Computed values

180° (110) wall between ferroelectric domains of Pca21 orthorhombic HfO2, with the tetragonal pattern reversed and the polar layers in register by r2SCAN+rVV10 → mean Hf bond length inside a domain 2.143 angstrom, mean bond distance around Hf atoms at the domain wall 2.143 angstrom, avg. Hf bond length, DW migration TS 2.143 angstrom